Simulation summary

Calculations on SrAg2 in P6/mmm with DFT (r2SCAN) yield a magnetic moment of 0.00 μB per atom. With r²SCAN+rVV10, we obtain for CCr3F3O in Imm2, orthorhombic (remark: the magnetic order is undecided) a magnetic moment of 0.38 μB per atom. With hybrid DFT (HSE06), we obtain for LiCo2O3 in C2/m a magnetic moment of 0.00 μB per atom. Calculations on Na5InS4 in P-421c with DFT (r2SCAN) yield a magnetic moment of 0.00 μB per atom.